Simulation summary

* AgCrS₂ in R3̄m, No. 166, on the lattice of AuCrS2: DFT (PBE) (remark: doubtful) hole mass (harmonic mean over directions) 2.282 m_e
* SnGePCl, sheet: HSE03 calculated band gap 1.41 eV
* CuSnO₂ in P4mm, No. 99: PBE+D3(BJ) (remark: doubtful) volume 15.5 Å³ per atom
* Cd2Mg6S5Se3 in P3m1, +1.5% biaxial strain in the (0001) plane: mBJ hole mass (harmonic mean over directions) 0.629 m_e